DFT results

Crystal & Symmetry & Case & Theory & Result & measured \\
\hline
AlTe & R3m & at 3 GPa & r2SCAN+D3(BJ) & length of lattice vector a 3.998 angstrom; unit-cell edge length c 24.71 angstrom; volumetric mass density 4.503 g/cm³; nearest-neighbor distance averaged over all atoms 2.577 angstrom; minimum first-shell coordination distance d$_{min}$ of Al 2.518 angstrom; first-shell Al bond distance (max.) 2.637 angstrom & - \\
Bi$_2$Te$_2$Se & Immm & - & DFT-r2SCAN & length of lattice vector a 4.272 angstrom; cell length b 6.312 angstrom; unit-cell edge length c 12.87 angstrom; volumetric mass density 7.199 g/cm³; nearest-neighbor distance averaged over all atoms 3.022 angstrom & Bi2Te2Se (kawazulite, R-3m): density = 8.08 g/cm³ (calculated from X-ray cell) \\
AlZnPSe & R3m & - & DFT-r2SCAN & length of lattice vector a 3.924 angstrom; unit-cell edge length c 19.34 angstrom; volumetric mass density 3.909 g/cm³; nearest-neighbor distance averaged over all atoms 2.371 angstrom & - \\
Al$_2$In$_5$P$_4$As$_3$ & R3m & +2.4% isotropic strain within the (0001) plane & DFT-HSE06 & length of lattice vector a 4.246 angstrom; unit-cell edge length c 70.34 angstrom; volumetric mass density 4.431 g/cm³; nearest-neighbor distance averaged over all atoms 2.524 angstrom; minimum first-shell coordination distance d$_{min}$ of As 2.450 angstrom; first-shell As bond distance (max.) 2.651 angstrom & - \\
CoMoNb$_2$ & P4/mmm & - & DFT-r2SCAN & length of lattice vector a 3.196 angstrom; unit-cell edge length c 6.152 angstrom; volumetric mass density 9.005 g/cm³; nearest-neighbor distance averaged over all atoms 2.726 angstrom; minimum first-shell coordination distance d$_{min}$ of Mo 2.748 angstrom; first-shell Mo bond distance (max.) 3.196 angstrom & - \\
ordered W$_{0.5}$Mo$_{0.5}$ & P4$_2$/mmc & - & DFT-r2SCAN & length of lattice vector a 5.027 angstrom; unit-cell edge length c 5.072 angstrom; volumetric mass density 14.50 g/cm³; nearest-neighbor distance averaged over all atoms 2.592 angstrom & - \\
Ti$_3$S$_2$Te$_4$ & P3m1 & at 4 GPa & r2SCAN+rVV10 & length of lattice vector a 3.572 angstrom; unit-cell edge length c 18.36 angstrom; volumetric mass density 5.875 g/cm³; nearest-neighbor distance averaged over all atoms 2.583 angstrom; minimum first-shell coordination distance d$_{min}$ of Ti 2.396 angstrom; first-shell Ti bond distance (max.) 2.718 angstrom & - \\
Ga$_5$InSe$_5$S & Cm & at 4 GPa & r2SCAN+D3(BJ) & length of lattice vector a 15.37 angstrom; cell length b 3.698 angstrom; unit-cell edge length c 11.44 angstrom; volumetric mass density 5.467 g/cm³; nearest-neighbor distance averaged over all atoms 2.399 angstrom; minimum first-shell coordination distance d$_{min}$ of Se 2.415 angstrom & - \\
ordered Mg$_{0.75}$Zn$_{0.25}$Se & R$\bar{3}$m & at 10 GPa & DFT-r2SCAN & length of lattice vector a 3.698 angstrom; unit-cell edge length c 36.22 angstrom; volumetric mass density 5.274 g/cm³; nearest-neighbor distance averaged over all atoms 2.607 angstrom; minimum first-shell coordination distance d$_{min}$ of Se 2.584 angstrom; first-shell Se bond distance (max.) 2.632 angstrom & - \\
w-BN & P6$_3$mc & uniaxial strain ∥ [1$\bar{1}$00]: -1.2% & DFT-r2SCAN & length of lattice vector a 2.525 angstrom; unit-cell edge length c 4.214 angstrom; volumetric mass density 3.519 g/cm³; nearest-neighbor distance averaged over all atoms 1.548 angstrom; minimum first-shell coordination distance d$_{min}$ of B 1.548 angstrom; first-shell B bond distance (max.) 1.578 angstrom & unstrained BN (wurtzite, P63mc): a = 2.555, c = 4.21 Å (298 K), density = 3.487 g/cm³ \\
ilmenite-type ZnGeO$_3$ & R$\bar{3}$ & - & DFT-r2SCAN & length of lattice vector a 4.966 angstrom; unit-cell edge length c 13.85 angstrom; volumetric mass density 6.264 g/cm³; nearest-neighbor distance averaged over all atoms 1.896 angstrom & a = 4.957, c = 13.86 Å (ilmenite type, high-pressure phase) \\
delta′-NbN & P6$_3$/mmc & at 10 GPa & DFT-r2SCAN & length of lattice vector a 2.942 angstrom; unit-cell edge length c 5.527 angstrom; volumetric mass density 8.570 g/cm³; nearest-neighbor distance averaged over all atoms 2.190 angstrom; minimum first-shell coordination distance d$_{min}$ of N 2.190 angstrom; first-shell N bond distance (max.) 2.190 angstrom & NbN (B1 (NaCl), Fm-3m) at ambient pressure: density = 8.43 g/cm³; NbN (hexagonal, P63/mmc) at ambient pressure: a = 2.968, c = 5.548 Å \\
PbZnAg$_2$S$_4$ & I$\bar{4}$2m & at 3 GPa & DFT-r2SCAN & length of lattice vector a 5.487 angstrom; unit-cell edge length c 12.01 angstrom; volumetric mass density 5.663 g/cm³; nearest-neighbor distance averaged over all atoms 2.384 angstrom; S-site bond length averaged over the 4 nearest neighbours 2.456 angstrom & - \\
GaInCu$_2$O$_4$ & Pmma & - & DFT-r2SCAN & length of lattice vector a 11.48 angstrom; cell length b 3.129 angstrom; unit-cell edge length c 5.465 angstrom; volumetric mass density 6.352 g/cm³; nearest-neighbor distance averaged over all atoms 1.896 angstrom & - \\
CdAs2 & I4122 & +1.6% uniaxial strain along [001] & DFT-HSE06 & length of lattice vector a 8.015 angstrom; unit-cell edge length c 4.783 angstrom; volumetric mass density 5.669 g/cm³; nearest-neighbor distance averaged over all atoms 2.537 angstrom; minimum first-shell coordination distance d$_{min}$ of Cd 2.736 angstrom; first-shell Cd bond distance (max.) 2.736 angstrom & unstrained CdAs2 (tetragonal, I4122): a = 7.95, c = 4.68 Å, density = 5.88 g/cm³ \\
AgZn3InS5 & P1 & at 4 GPa & DFT-r2SCAN & length of lattice vector a 6.335 angstrom; cell length b 6.664 angstrom; unit-cell edge length c 10.21 angstrom; volumetric mass density 4.719 g/cm³; nearest-neighbor distance averaged over all atoms 2.322 angstrom; minimum first-shell coordination distance d$_{min}$ of In 2.428 angstrom & - \\